Calculations on SrAs2S4 (space group P1) with DFT (r2SCAN) yield a formation energy per atom of -0.79 eV per atom.